PBEsol gives nickel (Ni) (no spin) (remark: doubtful: it includes the strain energy of another functional's geometry) a total energy minus that of the run with ferromagnetic starting moments of 48.74 meV per Ni atom.
vdW-DF-C09 gives La2NiSnO6 (space group #14) (no spin) (remark: doubtful: it includes the strain energy of another functional's geometry) a total energy minus that of the run with ferromagnetic starting moments of 566.0 meV per Ni atom.
AM05 gives PtNi6 (space group #12) (no spin) (remark: doubtful: it includes the strain energy of another functional's geometry) a total energy minus that of the run with ferromagnetic starting moments of 39.80 meV per Ni atom.
LDA gives trirutile nickel tantalate (no spin) (remark: doubtful) a total energy minus that of the run with ferromagnetic starting moments of 466.7 meV per Ni atom.
WC predicts that PdNi2 (space group Immm) (no spin) (remark: doubtful: it includes the strain energy of another functional's geometry) has a total energy minus that of the run with ferromagnetic starting moments of 63.22 meV per Ni atom.
PBEsol gives gaspéite (nickel carbonate) (no spin) (remark: doubtful: it includes the strain energy of another functional's geometry) a total energy minus that of the run with ferromagnetic starting moments of 610.7 meV per Ni atom.
r2SCAN gives Pt3Ni4 (space group #12) (no spin) (remark: doubtful: it includes the strain energy of another functional's geometry) a total energy minus that of the run with ferromagnetic starting moments of 162.3 meV per Ni atom.
PBEsol+U gives NiWO4 (space group P2/c) (no spin) (remark: doubtful: it includes the strain energy of another functional's geometry) a total energy minus that of the run with ferromagnetic starting moments of 2234 meV per Ni atom.
PBE gives nickel orthosilicate spinel (no spin) a total energy minus that of the run with ferromagnetic starting moments of 829.0 meV per Ni atom.